Computed values

[r2SCAN] monoclinic Na2AcYSe4 (P2/m), neutral Se vacancy (next to 2 Ac, 3 Na and 1 Y), 32-atom supercell: mean radial displacement of the defect's first coordination shell (positive outward) = -0.001 Å, displacement d_max of the most displaced host atom = 0.116 Å
[vdW-DF-C09] Cu2Al4AsPSe4 (C222): directionally averaged hole effective mass (harmonic mean) = 0.400 m₀, CuAl2AsSe2–CuAl2PSe2 mixing energy (I-4m2 endmembers as reference) = 0.319 meV per atom
[PBEsol] CaAuAl (P4/nmm), (100) surface, 6.4 Å film: theoretical bandgap = 0.00 eV
[HSE06] (010) monoclinic ScPb2BiO6 surface (P21/c), 11.7 Å thick: surface energy = 0.81 J/m²
[r2SCAN] Ti6NbBi (Amm2), neutral He interstitial, 32-atom cell: density of electronic states g(E) within roughly 0.4 eV on either side of the Fermi level = 1.089 states/eV per atom
[r2SCAN+rVV10] (010) monoclinic Cs2Ge3Te5 surface (C2/m), 8.7 Å thick: EA = 4.25 eV
[HISS] monoclinic HfZrS2Se2 (P21/m), 2D slab, number of layers: 4 (remark: doubtful: the k-points may have missed a band edge, or a crossing of bands): EA = 5.06 eV
[r2SCAN] hexagonal SrAu2In (P63/mmc): lattice parameter a = 4.768 Å, length of lattice vector c = 10.10 Å, density = 9.959 g/cm³, average nearest-neighbour interatomic distance = 2.948 Å, minimum distance between any two atoms = 2.847 Å
[rVV10] rhombohedral CuInHf2O6 (R3), neutral antisite In on the Hf sublattice (site 1 of 2), 40-atom supercell: theoretical largest spacing between adjacent energy levels near the Fermi level = 0.894 eV, theoretical HOMO-LUMO energy gap ΔE_HL = 0.000 eV
[PBEsol] cubic Ru3Sn7 (Im-3m), In replacing Sn (4-fold site), 7.14% In-doped: theoretical HOMO-LUMO energy gap ΔE_HL = 0.000 eV
[r2SCAN] trigonal Co5Ni2Ge4 (P3m1), neutral antisite Ge on the Co sublattice (next to 1 Co, 6 Ge and 4 Ni), 33-atom supercell: mean radial displacement of the defect's first coordination shell (positive outward) = 0.086 Å, displacement d_max of the most displaced host atom = 0.308 Å
[HSE12s] tetragonal Cs2HgF5 (P4/mmm): density of electronic states g(E) within roughly 0.4 eV on either side of the Fermi level = 0.361 states/eV per atom
[WC] (11-20) rhombohedral SnGeSeTe surface (R3m), 4.2 Å thick (remark: doubtful: it includes the strain energy of another functional's geometry): surface energy = 0.27 J/m²
[HSE12s+SOC] triclinic ordered Cs0.25Rb0.75Hg (P1) (remark: doubtful: it includes the strain energy of another functional's geometry): CsHg–RbHg mixing energy (P-1 endmembers as reference) = 3.377 meV per atom
[r2SCAN] monoclinic Co4Pd3Mn2 (C2/m) (remark: doubtful: it includes the strain energy of another functional's geometry): E_f = -0.06 eV atom⁻¹
[r2SCAN+D3(BJ)] Si3GeS4Se4 (P1) (remark: doubtful): directionally averaged hole effective mass (harmonic mean) = 1.957 m₀
[WC] rhombohedral CsRhSe2 (R3m), neutral Cs vacancy, 28-site supercell, all Δμ = 0 relative to the elemental phases (remark: doubtful: it includes the strain energy of another functional's geometry): formation energy E_f = 1.72 eV
[v2-sregTM] β-GaSe, Nb replacing Se, on 1 of 16 sublattice sites: net magnetic moment of the simulation cell (spin only) = 0.995 μ_B, maximum local spin moment = 0.683 μ_B
[PBEsol+DMFT] trigonal HfZrNbS6 (P312): largest lasting magnetic moment of any d shell in the paramagnetic regime = 0.286 μ_B, maximum equal-time d-shell moment = 1.669 μ_B, quasiparticle mass enhancement = 1.131
[HSE06] HfSnS3Se (Imm2), P substituting for S (site 1 of 3), 1 in 12: theoretical largest spacing between adjacent energy levels near the Fermi level = 0.254 eV, theoretical HOMO-LUMO energy gap ΔE_HL = 0.000 eV
[r2SCAN+D3(BJ)+SOC] monoclinic NbMo3S3Se5 (Cm), Bi replacing Se (site 3 of 5), on 1 of 10 sublattice sites: density of electronic states g(E) within roughly 0.4 eV on either side of the Fermi level = 0.409 states/eV per atom
[r2SCAN] tetragonal FeCo3 (P4/nmm), neutral Co vacancy (next to 9 Co and 5 Fe), 32-atom supercell (remark: doubtful: the result may have an error that comes from the set-up or the analysis): mean radial displacement of the defect's first coordination shell (positive outward) = -0.027 Å
[HSE03] (10-10) hexagonal RhZn2Al6 surface (P-62m), 12.3 Å thick: theoretical bandgap = 0.00 eV
[r2SCAN] cubic ZrScAl6 (Fm-3m): E_f = -0.50 eV atom⁻¹